Computed values

Within DFT-PBEsol, MgCd5S4Te2 [P1] is found to have a calculated E_gap of 0.70 eV.
cadmium carbodiimide (CdCN2) [R-3m] (biaxial ε_∥ = -1.5%, (11-20) plane) was studied in DFT-PBEsol, where its calculated E_gap equals 2.28 eV.
IrSF [P3m1] was studied in DD-PBE0, where its calculated E_gap equals 2.25 eV.
LaPtCuGa [R3m] was studied in SG4, where its calculated E_gap equals 0.00 eV.